Simulation summary

one N atom replacing one O atom in amorphous In-Ga-Zn oxide (In:Ga:Zn atomic ratio 10:1:1), at an O site originally bonded to Zn at 2.03 Å, In at 2.13 Å, In at 2.16 Å, In at 2.37 Å, Fermi level at the conduction band minimum, against ½N2 and ½O2 | HISS (remark: a learned potential made the glass; not checked against measurements, and a related check on crystals missed; one site in one model) | energy of formation for charge state -1 3.71 eV
a-In–Ga–Zn–O with cation ratio In:Ga:Zn = 1:1:4, O atom (neighbours Ga at 1.85 Å (which has 4 O), Zn at 1.93 Å (4 O), Zn at 1.95 Å (3 O); 3.22 Å from the defect) at an O vacancy (charge +1; the missing O was bonded to 4 Zn; nearest metals Zn at 1.8 Å, Zn at 1.9 Å, Zn at 2.0 Å, Zn at 2.3 Å and Ga at 3.5 Å) | HSE06 on r2SCAN geometries (remark: not checked against measurements; a learned potential made the glass; this form is never the stable one in HSE06) | ¹⁷O isotropic hyperfine coupling constant -14.8 MHz | ¹⁷O hyperfine coupling Axx (smallest-magnitude principal value) -5.2 MHz | ¹⁷O hyperfine coupling Ayy (intermediate-magnitude principal value) -5.3 MHz | largest-magnitude ¹⁷O A-tensor principal component -33.8 MHz
rocksalt Al0.67Sc0.33N with O on 6.25% of the anion sites and compensating vacancies on 2.08% of the cation sites, stress-free, one quasi-random Al31Sc16N45O3 cell | GGA-PBEsol (remark: the same calculation in r2SCAN+rVV10 missed its lab check) | energy above the wurtzite phase 22.0 meV per formula unit
the reaction Co(EtCp)2* → Co(cyclo[C(CHCH3)CHCHCHCH])(EtCp)* + H* on Al/Co-terminated CoAl(110) | r2SCAN+rVV10//rev-vdW-DF2 (remark: the same calculation in rev-vdW-DF2 missed its lab check; the slab's lower magnetic state isn't used) | forward activation barrier from the adsorbed reactant 0.66 eV | energy of the activated complex relative to the reactant in the gas phase -1.14 eV
adlayer of dmap on Ni/Si-terminated NiSi(111), 1.54 nm² cell, dmap: 1-dimethylamino-2-propoxide | rev-vdW-DF2 (remark: a forced packing, past saturation) | Φ at 4.5 adsorbates per nm² 3.42 eV | mean Bader partial charge summed over each adsorbate, at 4.5 adsorbates per square nanometer -0.81 e
amorphous Al2O3 surface with an OH density of 7.2 nm⁻², reaction O-H* + MoO2Cl2 → O-MoO2Cl* + HCl at a full inhibitor layer of hexanethiol (bound by HexSH + OH* → C6H13S* + H2O; 4.5 per nm²), less one molecule per cell,, 1.11 nm² cell, gas at 10 Pa | transition-state theory on optB88-vdW//r2SCAN+rVV10 (remark: not checked against measurements; from a constrained structure, not a true saddle; one patch of a glass that a learned potential made; the separated products may be too high; the slab has a lower form; with estimated vibrations) | log10 of the site-normalised net rate (s⁻¹) at 250 °C, parallel reactions not considered -4.8 | log10 of the site-normalised net rate (s⁻¹) at 400 °C, parallel reactions not considered -3.8 | log10 of the site-normalised net rate (s⁻¹) at 550 °C, parallel reactions not considered -3.1
methylated amorphous SiO2 (a model of SiOCH), with 2.8 Si-CH3 and 1.4 OH per nm², reaction Ru(dmbd)(CO)3 → Ru(dmbd)(CO)2* + CO (Ru(dmbd)(CO)3 = tricarbonyl(2,3-dimethylbutadiene)ruthenium) at a full inhibitor layer of acetic acid (bound by AcOH + OH* → C2H3O2* + H2O; 0.7 per nm²), 1.45 nm² cell, gas at 10 Pa | transition-state theory on optB88-vdW//r2SCAN+rVV10 (remark: not checked against measurements; an unconfirmed saddle; one patch of a glass that a learned potential made; the slab may have a lower form; with estimated vibrations) | Arrhenius activation energy of the reaction from the adsorbed state at 250 °C 1.60 eV | log10 of the surface reaction rate constant relative to the adsorbed state, k in s⁻¹, T = 250 °C -2.5 | decadic logarithm of the reverse reaction rate constant, k in s⁻¹, at 250 °C 11.0 | log10 of the reactive sticking coefficient at 250 °C -14.0
OH-terminated amorphous InGaZnO4 (6.9 OH nm⁻²), C atom (in C6H18N3Si; bonded to 3 H and N; one of 6 alike) of reacted SiH(NMe2)3 (split into C6H18N3Si (on O) and H (on Ga)), coverage 0.86 per nm² | PBEsol ΔSCF on r2SCAN+rVV10 geometries (remark: not checked against measurements; one small patch, and a learned potential made the glass; the surface is metastable, as it has a lower form; other products may be lower) | C 1s CLS (ref.: C bonded to 3 H and N in SiH(NMe2)3 gas) -0.41 eV
the reaction Mo(NH3)Br2* → Mo(NH2)Br2* + H* on Mo/N-terminated β-Mo2N(001) | harmonic transition-state theory on optB88-vdW//rev-vdW-DF2 (remark: the same calculation in rev-vdW-DF2 missed its lab check on barriers; the barrier may be too low, as DFT didn't follow the whole path) | log10 of the forward rate constant in s⁻¹ at 200 °C 2.2 | log10 of the forward rate constant in s⁻¹ at 300 °C 4.0 | log10 of the forward rate constant in s⁻¹ at 400 °C 5.3 | lg(k_rev/s⁻¹) at 300 °C, site-normalised, unit coverages 0.7
non-crystalline SiBCN with 8 atom % H (represented by Si28B24N54C8H10), reaction B-N + HF → B-F + H-N of one molecule with one B-N bond, at the bond with the lowest transition state found | PBE0-D3(BJ) on r2SCAN+rVV10 geometries (remark: barely checked against measurements; the glass is a bond-switching model; this glass's gap and easiest reactions may be those of defects; probably about 0.2 eV too low, to judge by coupled cluster on molecules; the molecule may have easier ways to react; the attacked bond doesn't fully break) | ETS − E(lowest state of the molecule beside the bond) 0.14 eV
YNiGe (Pnma), r2SCAN structure, axes b < a < c | PBEsol + Boltzmann transport with a constant mean free path (remark: the same calculation in r2SCAN missed its lab check) | single-band carrier concentration at 295 K from the absolute value of the mean RH 2.72 ×10²² cm⁻³ | carrier Hall mobility normalised to a mean free path of 1 nm at 295 K 1.44 cm²/Vs
gaseous Hf(CH3O)3(HCHO) | ωB97X-D3(BJ) | magnitude of the dipole moment 1.38 D
gaseous InH(NEt2), name: (diethylamido)hydridoindium | binary-encounter-Bethe (BEB) theory on Hartree-Fock orbitals with an ωB97M-V threshold (remark: not checked against measurements) | total electron-impact ionization cross section Q_ion(50 eV) 16.5 Å² | total electron-impact ionization cross section Q_ion(70 eV) 17.5 Å² | total electron-impact ionization cross section Q_ion(100 eV) 17.1 Å² | total electron-impact ionization cross section Q_ion(200 eV) 13.7 Å² | total electron-impact ionization cross section Q_ion(500 eV) 8.18 Å² | total electron-impact ionization cross section Q_ion(1000 eV) 5.01 Å²
conversion of adsorbed AlH3 and adsorbed CuCl into adsorbed AlH3Cl and adsorbed Cu on Al-terminated θ-CuAl2(001) | rev-vdW-DF2 (remark: this method missed its lab check; the saddle is only one stage's, and another may be higher; DFT didn't follow the whole path) | Ea relative to separately adsorbed reactants 0.41 eV
fluorine adsorption system on fcc iridium (110) with one adsorbed atom per cell, 125 Å² surface cell | r2SCAN + Boltzmann transport (remark: this method missed its lab check) | degree of diffuse electron scattering, 1 - p (0 when purely specular) 0.542 | ⟨Δρ·d⟩ per surface, average over current directions, thick film 3.79 μΩ cm nm | Δρ·d per surface, thick-film limit, I ∥ [1-10] 2.75 μΩ cm nm | Δρ·d per surface, thick-film limit, I ∥ [001] 4.82 μΩ cm nm | σ_diff per defect 8.2 Å² | excess ρ·t over the clean surface for a normalized defect density of 1 nm⁻² 0.57 μΩ cm nm
grain-boundary P in fcc Cu, S11 (113)[1-10] symmetric tilt boundary, one solute atom per 0.85 nm² | GGA-PBEsol (remark: the same calculation in r2SCAN missed its lab check) | segregation energy at the most stable site, relative to a substitutional site in bulk Cu (negative = favorable segregation) -0.23 eV
monoclinic diarsenic triselenide (P21/c), hydrogen interstitial | DD-RSH-CAM (remark: a lower state may be missing; this method missed its lab check) | transition level ε(−/+) measured from the VBM 1.21 eV | transition level ε(−/+) measured down from the CBM 0.97 eV
AlBr* + H* → Al* + HBr* on the Mo(321) surface | RPBE//rev-vdW-DF2 (remark: only an estimate, as no saddle converged) | Ea relative to separately adsorbed reactants 2.35 eV
the gas-phase dissociation iPrCp⁺ (rearranged) → C5H4⁺ (SMILES [C]1C=CC=C1) + iPr, parent molecule: isopropylcyclopentadienyl radical | ωB97M-V//ωB97X-D3(BJ) (remark: not checked against measurements) | dissociation energy at 0 K 5.87 eV
adsorbate-free Ru (0001) facet, N atom (bonded to 3 Ru of the surface) of adsorbed atomic N, coverage 0.99 per nm² | PBEsol ΔSCF on r2SCAN+rVV10 geometries (remark: not checked against measurements) | XPS chemical shift of N 1s vs. N bonded to 3 H in NH3(g) (adsorbate-free surface work function added) -3.05 eV
aqueous-phase Si–N bond cleavage by H2O, assisted by H3PO4, at the Si(OH)2-NH linkage of the ring Si(OH)2NH(SiH2NH) (cluster model of silicon nitride), 3 further explicit waters, etchant at 1 mol/L, associative path | ωB97M-V/SMD//B3LYP-D4 (remark: this method missed its lab check) | ΔG of the reactant complex vs. separated reactants (25 °C) 2.1 kJ/mol | ΔG‡(TS1) vs. separated reactants (Si–O formation, 25 °C) 15.5 kJ/mol | Gibbs free energy of the first intermediate (adduct) relative to the separated reactants at 25 °C -24.8 kJ/mol | G_rel of intermediate 2 (adduct, 25 °C, reference: reactants at infinite separation) -18.0 kJ/mol | G_rel of the second TS (Si–N bond rupture with 2 H transfers, 25 °C, isolated reactants = 0) -17.2 kJ/mol | G(product complex) − G(separated reactants) at 25 °C -105.0 kJ/mol
a-In–Ga–Zn–O with cation ratio In:Ga:Zn = 1:3:2, In atom (bonded to 4 O; to 5 O without the defect; 2.50 Å from the defect) at an O vacancy (charge 0; the missing O was bonded to 1 In, 1 Ga and 2 Zn; nearest metals Ga at 1.4 Å, Zn at 1.4 Å, In at 2.5 Å, Zn at 2.7 Å and Zn at 3.4 Å) | r2SCAN meta-GGA (remark: such values missed their lab check, which had only other elements; a learned potential made the glass) | nuclear quadrupole interaction constant C_Q(¹¹⁵In) -223 MHz | EFG asymmetry parameter η 0.79
TiN (100), bare, MoO2Cl2 adsorbed on a full inhibitor layer of HCOOH (bound by HCOOH → CHO2* + ½ H2; 5.6 per nm²), 1.78 nm² cell | transition-state theory on r2SCAN+rVV10 (remark: not checked against measurements; with estimated vibrations) | Arrhenius parameter Ea of molecular desorption at 400 °C 0.45 eV | log10(ν_des / s⁻¹) for desorption of the intact molecule at 400 °C 16.4 | 250 °C rate constant for desorption as the intact molecule, as log10(k/s⁻¹) 12.0 | 400 °C rate constant for desorption as the intact molecule, as log10(k/s⁻¹) 13.0
bare (110) face of tungsten, H2O adsorbed on a full inhibitor layer of (dimethylamino)trimethylsilane (bound by SiMe3(NMe2) → SiC5H14N* + ½ H2; 2.0 per nm²), 1.48 nm² cell, gas at 10 Pa | transition-state theory on optB88-vdW//r2SCAN+rVV10 (remark: r2SCAN+rVV10 missed its lab check on layers' densities and losses) | log10 of the equilibrium fractional coverage by the intact molecule at 250 °C, ignoring reactions -9.1
gaseous guan, name: the neutral radical of the N,N'-diisopropyl-2-dimethylamidoguanidinato ligand | binary-encounter-Bethe (BEB) theory on Hartree-Fock orbitals with an ωB97M-V threshold (remark: not checked against measurements) | kiz (Maxwellian, Te = 2 eV) 4.6e-16 m³/s | kiz (Maxwellian, Te = 3 eV) 4e-15 m³/s | kiz (Maxwellian, Te = 5 eV) 2.9e-14 m³/s | kiz (Maxwellian, Te = 10 eV) 1.7e-13 m³/s
single gas-phase pair of neutral V and Co atoms, lowest electronic state found, relative to the separate atoms | scalar-relativistic r2SCAN (remark: not checked against measurements; r2SCAN's free V atom has a configuration that isn't the lowest in CCSD(T); r2SCAN's free Co atom has a configuration that isn't the lowest in CCSD(T)) | interaction energy at a separation of 1.4 Å 2.448 eV | interaction energy at a separation of 1.5 Å 0.185 eV | interaction energy at a separation of 1.6 Å -0.881 eV | interaction energy at a separation of 1.8 Å -1.540 eV
fcc Rh(111) / 7 atomic planes of N-terminated WC-type TaN(0001) / fcc Rh(111) junction, listed from the bottom up, matched at 16:13:16 surface cells, strained by up to 1%, each crystal's close-packed rows turned from the last one's by 14° then 14°, the two leads twinned | r2SCAN meta-GGA (remark: an idealized interface) | d between TaN and overlying rhodium 1.81 Å | min. N-Rh interatomic distance, TaN/Rh (top interface) 1.97 Å | min. Ta-Rh interatomic distance, TaN/Rh (top interface) 2.97 Å
Σ9 (114)[1-10] symmetric tilt grain boundary in diamond-cubic Ge | r2SCAN meta-GGA (remark: not checked against measurements; a lower structure may exist; may depend on the cell's size; the boundary is a wide layer) | interfacial work of separation 2.03 J/m^2
gaseous SnMe3(OiPr), name: isopropoxotrimethyltin | ωB97M-V//ωB97X-D3(BJ) (remark: the ion is at best metastable) | weight of the relaxed anion's excess-electron orbital outside the span of the occupied free-atom shells 6 % | r_rms (added-electron orbital, anion at its optimized geometry) 2.2 Å
bare Al(111) following nitrogen adsorption, 4.8 × 10¹⁴ cm⁻² N added, removal of one surface atom as Al(g), 0.83 nm² cell | r2SCAN+rVV10 (remark: not checked against measurements; a rebuilt layer, which a real surface needn't reach; an upper bound) | E_rem, lowest value among the sites found, any ligands sourced from the surface 4.50 eV
gas-phase dissociative ionization e⁻ + tmeda → (CH3)2NCHCH2N(CH3)2 + H⁺ + 2 e⁻, parent molecule: tetramethylethylenediamine | r2SCAN-D4//ωB97X-D3(BJ) | thermodynamic energy threshold E_thr at 0 K 17.16 eV
3C-SiC (F-43m) with Sb on 6.25% of the C sites (3.0×10²¹ cm⁻³), periodic array of neutral dopants, at the undoped r2SCAN lattice, no spin-orbit coupling | r2SCAN meta-GGA (remark: not checked against measurements) | dopant-induced energy shift of the lowest-lying state split from the valence-band edge -0.770 eV | SW of the lowest VBM sublevel 40 % | valence band edge shift due to doping (second split component from the bottom) 0.620 eV | spectral weight carried by the second-lowest component of the split valence band maximum 55 %